Q: What does DFT-PBEsol give for Zr6C5O (space group C2/m, #12)?
A: The ΔEf is -1.30 eV per atom.